Computed values

formula	space group	theory	ΔH_f [eV/atom]
tetragonal Co2 Cu1 Ga4	P4/mmm, No. 123	r2SCAN	-0.14
triclinic Ca1 Mo1 Ni1 O6	P1̄, No. 2	r2SCAN+U	-1.86
monoclinic C2 Ti1 U2	C2, No. 5	r2SCAN	-0.47
tetragonal B2 Be1 C1 N4	I4̄2m, No. 121	r2SCAN	-0.89